First-principles data

## diamond cubic elemental silicon in Fd-3m, No. 227, Au_Si-H_i pair, charge -1, spin 1/2, about C1 symmetry, nucleus: Si with 3 Si at 2.31 to 2.36 Å, 1 Au at 2.43 Å and 1 H at 2.55 Å, 3.91 Å from the atom with the most spin
HSE06 hybrid DFT results
remark: the isotropic part lacks core polarization
isotropic ²⁹Si hyperfine parameter A_iso: -75.6 MHz
silicon-29 dipolar hyperfine coupling constant (A∥ − A_iso)/2: -20.1 MHz